DFT results

monoclinic Y$_{2}$Au$_{2}$Zn$_{2}$Hg [C2/m]
functional: MS-PBEl
remark: doubtful: it includes the strain energy of another functional's geometry
ΔE$_{mix}$ vs. C2/m Y$_{2}$Au$_{2}$Zn$_{3}$ and C2/m Y$_{2}$Au$_{2}$Hg$_{3}$: -20.98 meV atom⁻¹

monoclinic Y$_{2}$Au$_{2}$ZnHg$_{2}$ [Cm]
functional: DFT (LDA)
remark: doubtful: it includes the strain energy of another functional's geometry
ΔE$_{mix}$ vs. C2/m Y$_{2}$Au$_{2}$Zn$_{3}$ and C2/m Y$_{2}$Au$_{2}$Hg$_{3}$: -10.48 meV atom⁻¹